DFT results

At the DFT-r2SCAN level, hexagonal Sc4C2SbH2 (No. 194) shows a bulk modulus K of 112 GPa.
According to DFT-r2SCAN, triclinic W12Al7AuO48 (No. 1) has a magnetic moment per atom of 0.00 μB per atom.